- gas-phase reaction Zn(nPr)2 → Zn(nPr) + nPr: a collision-limit estimate on CCSD(T)//PBE0-D3(BJ) (remark: not checked against measurements) log₁₀ of the upper-bound high-pressure-limit rate coefficient in s⁻¹ at 200 °C -12.4, log₁₀ of the upper-bound high-pressure-limit rate coefficient in s⁻¹ at 300 °C -6.6, log₁₀ of the upper-bound high-pressure-limit rate coefficient in s⁻¹ at 400 °C -2.6
- AlH3(N(CH3)3) adsorbed on Al-terminated θ-CuAl2(001): rev-vdW-DF2 (remark: this method missed its lab check on binding energies) harmonic ΔG_ads at 200 °C, 10 Pa -0.38 eV, harmonic ΔG_ads at 300 °C, 10 Pa -0.10 eV, harmonic ΔG_ads at 400 °C, 10 Pa 0.17 eV